Simulation summary

IrSbTe in P2₁3 | HSE06 hybrid DFT | total magnetic moment per atom: 0.0 μB/atom
AgFe2InTe4 in I-42m | r2SCAN+rVV10 | mean atomic volume: 30 Å3/atom
Ti₄Ni₄Ge₇ in I4/mmm, (1 1 0) surface, NSP calculation | DFT (PBEsol) | E_surf: 1.7 J/m^2
Co2C in Pnnm, (120) surface | r2SCAN meta-GGA | work function Φ: 4.9 eV